Computed values

When the initial uptake of MoO2Cl2 with no inhibitor on W(110) + ½ ML O (3-fold, 2×1) vs. amorphous HfO₂, 6.7 OH/nm² (10 Pa precursor partial pressure) is calculated with transition-state theory on r2SCAN+rVV10 (no better than guessing on published processes) (remark: this method missed its lab check on sticking probabilities; first steps on ideal surfaces, not a film's selectivity; one patch of a glass that a learned potential made; this approach missed its lab check on selectivity), the log10 of the uptake rate on O-covered W over that on HfO2 (250 °C) is 0.0, the log10 of the uptake rate on O-covered W over that on HfO2 (400 °C) is 0.0 and the log10 of the uptake rate on O-covered W over that on HfO2 (550 °C) is -0.9.